Calculated properties

rhombohedral ZnInAsSe in R3m; TASK; calculated band gap: 1.38 eV
tetragonal Fe$_6$Ga$_2$C (iron gallium carbide) in P4/mmm; r²SCAN; calculated band gap: 0.00 eV
tetragonal CuAl$_3$As$_2$Se$_2$ in P$\bar{4}$m2, temperature: 300, grain: 20; Boltzmann equation in PET-MAD, on a structure that the potential relaxed and DFT didn't; mean lattice thermal conductivity in grains of 20 nm at 300 K by the Boltzmann equation in a learned potential: 2.78 W/(m K)
Sc2FeC2 in C2/m; r²SCAN; energy of formation: -0.45 eV/atom
Sc3PdGa3 in C2/m; r²SCAN; mean ε2 of the transitions between bands from 800 to 2500 nm: 39.7; mean absorption of a small sphere in water from 700 to 1350 nm: 5.9 μm² per μm³; mean absorption of a small sphere in water from 400 to 700 nm: 21.8 μm² per μm³
hexagonal Ta$_2$Co$_3$Ge (tantalum cobalt germanide) in P6$_3$/mmc; r²SCAN; bulk modulus: 220 GPa
orthorhombic KCuHfS$_3$ (potassium copper hafnium sulfide) in Cmcm; a photodiode's simulation (drift-diffusion, with HSE06's gap and AMSET on r2SCAN's bands); photodiode bandwidth: 3.28 GHz; bandwidth-efficiency product: 2.1958 GHz; saturation current density: 1830.0 A/cm²
hexagonal RbSr(CO$_3$)F in P$\bar{6}$m2; r²SCAN; density: 3.60 g/cm³; energy above competing phases: -9 meV/atom; cohesive energy: 5.40 eV/atom
MgMn2(PO4)2 in P21/c; r2SCAN+U; energy of formation: -2.60 eV/atom
HgGa2Se2 in R-3m; the Wannier-Mott model (on r2SCAN's masses and permittivity); binding energy of the exciton by the Wannier-Mott model: 0.0243 eV; radius of the exciton by the Wannier-Mott model: 40.6 Å
monoclinic GaCrO$_3$ (gallium chromium oxide) in C2/c; r²SCAN; volume: 10.5 Å³/atom
rhombohedral Li$_4$Mn$_3$O$_8$ (lithium manganese oxide) in R$\bar{3}$m; r2SCAN+U; energy of formation: -2.09 eV/atom